First-principles data

Within HSE06, a pair made of a native O interstitial and substitutional Si on the Ga site in monoclinic GaInO4Zn [P2/m] (Ga and Zn ordered in rows, charge 0, spin 1/2, about C1 symmetry, nucleus: Ga with 5 O at 1.83 to 2.16 Å, 3.46 Å from the atom with the most spin) (remark: this charge is never the stable one; the isotropic part lacks core polarization) is found to have an isotropic hf interaction constant a of ⁶⁹Ga of -45.2 MHz and a b(⁶⁹Ga) (axial hf term, A∥ = a + 2b) of 2.88 MHz.
A C atom (bonded to 3 H and Si; one of 3 alike) of intact adsorbed SiMe3Cl on hydroxylated monoclinic ZrO2(-111) surface (4.5 bridging OH/nm²) (0.75 nm⁻² coverage) was studied in HSE06 ΔSCF on r²SCAN+rVV10 geometries (remark: its lab check passed, but had no case like this; at best metastable, as a reacted form is lower), where its binding energy E_b of the carbon 1s level with respect to the vacuum level of the surface without adsorbates (calibrated to one measured line) equals 289.89 eV.
Within TASK, an O vacancy with added F near the interface of orthorhombic Hf0.5Zr0.5O2(100) on amorphous SiO2 (depth into orthorhombic Hf0.5Zr0.5O2 from interface 1: 0.7 Å) (remark: one site in one model; shallow levels aren't counted) is found to have a favored charge state at E_F = E_V of orthorhombic Hf0.5Zr0.5O2 of 1 e and a preferred charge state with E_F at the bottom of the conduction band of orthorhombic Hf0.5Zr0.5O2 of -1 e.
An O atom (bonded to 3 Ga; 3.14 Å from the defect) at interstitial H (charge -1; as H on metal; nearest metals Ga at 1.5 Å, Ga at 2.5 Å, In at 2.5 Å, Ga at 3.0 Å and Ga at 3.2 Å) in amorphous In-Ga oxide (In:Ga = 1:5) was studied in LAK on r²SCAN geometries (remark: such values missed their lab check; a learned potential made the glass; usually not the lowest form at this charge; includes a lasting rearrangement of the glass), where its ¹⁷O quadrupole coupling C_Q (eQV_zz/h) equals 4.18 MHz.
Within rev-vdW-DF2, Mo(NH)F5 on β-Mo2N(001) with both Mo and N atoms in the terminating layer is found to have a shortest bond from adsorbate Mo to surface Mo of 3.06 Å, a shortest F-Mo distance (adsorbate F, surface Mo) of 2.02 Å, a shortest N-Mo distance (adsorbate N, surface Mo) of 2.06 Å, a longest Mo–F bond in the adsorbed species of 2.24 Å, an intra-adsorbate Mo–N bond length of 1.85 Å and an intra-adsorbate N–H bond length of 1.03 Å.
An O atom (neighbours In at 2.10 Å (which has 5 O), In at 2.10 Å (5 O), In at 2.19 Å (6 O)) in amorphous multicomponent oxide with In, Ga and Zn cations in a mole ratio of 10:1:1 (melt-quench model no. 2, without defects) was studied in LAK ΔSCF on r²SCAN geometries (remark: not checked against measurements; a learned potential made the glass), where its XPS chemical shift ΔE_b of the O 1s level relative to its mean in the defect-free film equals -0.23 eV.
Within LAK ΔSCF on r²SCAN geometries, a Ga atom (neighbours O at 1.85, 1.86 and 1.88 Å; H at 1.69 and 1.76 Å; nearest metal Ga at 2.86 Å; 1.64 Å from the defect) at an O vacancy holding two H (charge 0; as two H on metals; the missing O was bonded to 3 Ga; nearest metals Ga at 1.6 Å, Ga at 2.0 Å, Ga at 2.1 Å, Ga at 3.5 Å and Ga at 3.5 Å) in amorphous Ga-Zn oxide (Ga:Zn = 5:1) (remark: not checked against measurements; a learned potential made the glass) is found to have a XPS chemical shift ΔE_b of the Ga 2p level relative to its mean in the defect-free film of 0.13 eV.
an isolated system of one neutral rubidium atom and one neutral niobium atom (lowest electronic state found, relative to the separated-atom limit) was studied in scalar-relativistic LDA (remark: not checked against measurements), where its pair potential V(r) at r = 1.3 Å equals 57.08 eV, its pair potential V(r) at r = 1.4 Å equals 37.78 eV, its pair potential V(r) at r = 1.5 Å equals 24.92 eV, its pair potential V(r) at r = 1.6 Å equals 16.27 eV, its pair potential V(r) at r = 1.8 Å equals 6.533 eV and its pair potential V(r) at r = 2 Å equals 2.285 eV.
the wet-etch reaction in which HF2⁻(aq) splits the Si-Cl bond at a residual Cl site of SiO2 represented by the cluster Si(OSiH3)2(OH)-Cl (direct mechanism with no adduct intermediate, 3 additional explicit waters, etchant concentration 1 mol/L) was studied in r²SCAN-D4/SMD//B3LYP-D4 (remark: this method missed its lab check), where its Gibbs free energy barrier at 25 °C (largest rise from the reactants or any preceding minimum) equals 35.4 kJ mol⁻¹ and its log10 of the per-bond transition state theory rate in s⁻¹ at 25 °C in 1 M etchant equals 6.6.
Within r²SCAN+rVV10//rev-vdW-DF2, the surface reaction SiIOC(CH3)(CHC(CH3)(O))(ads) → SiOC(CH3)(CHC(CH3)(O))(ads) + I(ads) on IrSi(011) with Si termination (b < a < c setting) (remark: not checked against measurements) is found to have a surface reaction energy ΔE, each adsorbate in its own cell of 0.46 eV.
Within PBEsol ΔSCF on r²SCAN+rVV10 geometries, a C atom (bonded to 3 F and C; one of 2 alike) of intact adsorbed hexafluoroacetylacetone (enol) on bare Si(100) in the p(2×2) buckled-dimer reconstruction (0.85 nm⁻² coverage) (remark: not checked against measurements; less sure, as electrons probably drifted into a level that the hole pulls down) is found to have a C 1s photoelectron binding-energy shift ΔE_b measured from the C of a free hexafluoroacetylacetone (Hhfac) molecule that is bonded to 3 F and C at heavy-atom distances of 1.32, 1.34, 1.35 and 1.54 Å of -1.59 eV.
Within binary-encounter-Bethe (BEB) theory on Hartree-Fock orbitals with an ωB97M-V threshold, gaseous MoCpH(CO) (name: carbonyl(cyclopentadienyl)hydridomolybdenum) (remark: not checked against measurements; Hartree-Fock's electronic state may differ from DFT's) is found to have a σ_max (total electron-impact ionization) of 19.9 Å² and an electron impact energy at maximum σ_ion of 74 eV.
Within r2SCAN, an In atom (neighbours O at 2.13, 2.14, 2.18, 2.25, 2.30 and 2.64 Å; nearest metal Zn at 2.88 Å; 4.76 Å from the defect) at an O vacancy (charge +1; the missing O was bonded to 1 Ga and 2 Zn; nearest metals Zn at 1.8 Å, Ga at 1.9 Å, Zn at 2.3 Å, Zn at 3.5 Å and Zn at 3.6 Å) in amorphous multicomponent oxide with In, Ga and Zn cations in a mole ratio of 1:1:4 (remark: not checked against measurements; a learned potential made the glass; this method's Ga and In couplings were 30 to 70% too small in two measured radicals; the isotropic part lacks core polarization; this form is never the stable one in HSE06) is found to have an isotropic hyperfine parameter a for In-115 of 30.7 MHz, a ¹¹⁵In hyperfine interaction along the principal axis of weakest coupling of 29.6 MHz, an intermediate-magnitude principal value of the ¹¹⁵In hyperfine tensor of 29.9 MHz and a largest-magnitude principal value of the ¹¹⁵In hyperfine tensor of 32.7 MHz.
Within PBEsol, the band of the bend of OH bonded to Hf and Si (one mode per cell) at the reacting site before the step O-HfCl3* + H2S → O-HfCl2(SH)* + HCl (earlier: HfCl4 binds at O-H and loses Cl as HCl) on SiO2(101) (α-cristobalite, 4.9 single silanols/nm²) (slab model with a cell area of 1.6 nm²) (remark: not checked against measurements; rough, from few k-points) is found to have an IR band intensity per simulation cell (sum over both field directions parallel to the surface) of 96 km/mol.
Within PBEsol, polar orthorhombic (Pca21) Hf0.5Zr0.5O2 with uncompensated vacancies on 3.12% of the O sites ((111) film at +2% biaxial strain, one quasi-random Hf16Zr16O62 cell, single domain, axis 1 the long one and 3 along the polarization as counted from fluorite) (remark: not checked against measurements) is found to have an effective d33 of a film clamped by its substrate, along the film normal of -1.44 pm/V.
Within DD-r²SCAN, an interstitial Rh atom in beta-N4Si3 (N↑ − N↓ equivalent to 1 μB at q = 0 and 0 μB at q = -1) (remark: the carrier changes its orbital on the way; such barriers missed their lab check, and real ones can be far lower) is found to have a classical barrier for electron capture at charge state 0 (configuration-coordinate diagram) of 0.56 eV and an electron capture barrier from Marcus theory (initial charge state 0) of 0.27 eV.